Computed values

| Formula | Symmetry | System | Method | Result |
|---|---|---|---|---|
| Zr3FeAl3Sn2 intermetallic | P-62m | - | r2SCAN + spin-orbit coupling | magnetic anisotropy constant 0.048 MJ/m³; magnetic anisotropy energy 0.052 meV per magnetic atom |
| ScTi2Fe9 intermetallic | R-3m | - | r2SCAN + spin-orbit coupling | magnetic anisotropy constant -0.53 MJ/m³; magnetic anisotropy energy -0.048 meV per magnetic atom |
| Ca2IrBiN (calcium iridium bismuth nitride) | P4/mmm | 193Ir Mössbauer resonance | DFT (r2SCAN) | quadrupole splitting (Ir) -8.81 mm/s; field gradient Vzz (Ir) -57.1 ×10²¹ V/m²; field gradient's asymmetry (Ir) 0.00 |
| Zr8Ni3Ag intermetallic | P4/mmm | - | DFT (r2SCAN) | electrons outside the atoms per formula unit 0.35 |